a-Si<sub>3</sub>N<sub>4</sub> slab terminated by NH<sub>2</sub> (4.3 nm⁻²) and NH (4.3 nm⁻²), reaction N-H* + HfCl4 → N-HfCl3* + HCl at a full inhibitor layer of acetic acid (bound by AcOH + NH2* → C2H3O2* + NH3; 4.3 per nm²), less one molecule per cell,, in-plane cell area 1.16 nm², pressure of the gas 10 Pa
functional: transition-state theory on HSE06-D3(BJ)//r2SCAN+rVV10
remark: not checked against measurements; its edge-sharing tetrahedra may be unusually reactive; one patch of a glass that a learned potential made; the slab has a lower form; with estimated vibrations
base-10 logarithm of the per-site net rate in s⁻¹ at 150 °C, assuming no competing reactions: -5.7
base-10 logarithm of the per-site net rate in s⁻¹ at 250 °C, assuming no competing reactions: -2.1
base-10 logarithm of the per-site net rate in s⁻¹ at 350 °C, assuming no competing reactions: 0.3